Calculated properties

r2SCAN+rVV10 run on methylated amorphous SiO2 with 2.8 Si-CH3/nm² and 1.4 OH/nm² (model of SiOCH), reaction O-[C3H9Si]* + Co(iPr-amd)2 → O-Co(iPr-amd)* + [C3H9Si]iPr-amd (Co(iPr-amd)2 = bis(N,N'-diisopropylacetamidinato)cobalt) at a full inhibitor layer of (dimethylamino)trimethylsilane (bound by SiMe3(NMe2) + H* → SiC3H9* + C2H7N; 0.7 per nm²), lateral cell area: 1.45 nm² (remark: one patch of a glass that a learned potential made; the slab may have a lower form) finished: reacting Si-N distance at the transition state = 1.99 Å, reacting Co-O distance at the transition state = 2.26 Å, reacting Si-O distance at the transition state = 2.01 Å, shorter of the two reacting Co-N distances at the TS = 2.09 Å, longer of the two Co-N distances involved in the reaction at the transition state = 2.17 Å